r²SCAN gives trigonal WMo₇N₈ (P3m1) (+1% biaxial strain in the (0001) plane) an electronic DOS in a window of about ±0.4 eV centered on the Fermi energy of 0.353 states/eV per atom, a strain energy of 3.764 meV per atom and an average of the two in-plane principal stresses (tension taken as positive) of 5.898 GPa.

r²SCAN predicts that tetragonal Mo5Si3 (I4/mcm) (+4.5% biaxial strain in the (110) plane) has an electronic DOS in a window of about ±0.4 eV centered on the Fermi energy of 0.661 states/eV per atom.

PBE predicts that monoclinic Ti₆CN₅ (C2/m) (+3% biaxial strain in the (001) plane, other dimensions held) has an electronic DOS in a window of about ±0.4 eV centered on the Fermi energy of 0.427 states/eV per atom, a strain energy of 33.18 meV per atom and an average of the two in-plane principal stresses (tension taken as positive) of 17.11 GPa.

PBE predicts that hexagonal LaAl₂B (P6₂22) (+2% uniaxial strain along [11-20], other dimensions held) has an electronic DOS in a window of about ±0.4 eV centered on the Fermi energy of 0.492 states/eV per atom, a strain energy of 3.087 meV per atom and an axial stress under uniaxial loading (tensile positive) of 2.646 GPa.

r²SCAN predicts that TiNb5C3N3 (Cm) (-2.4% biaxial strain in the (010) plane) has an electronic DOS in a window of about ±0.4 eV centered on the Fermi energy of 0.362 states/eV per atom.

RPBE predicts that monoclinic HfTaC₂ (C2/m) (P4/mmm order) has an electronic DOS in a window of about ±0.4 eV centered on the Fermi energy of 0.266 states/eV per atom.

LDA predicts that orthorhombic Pd₂Ge (Pnma) has an electronic DOS in a window of about ±0.4 eV centered on the Fermi energy of 0.245 states/eV per atom.

rSCAN gives AlB2N3 (P3m1) an electronic DOS in a window of about ±0.4 eV centered on the Fermi energy of 0.187 states/eV per atom.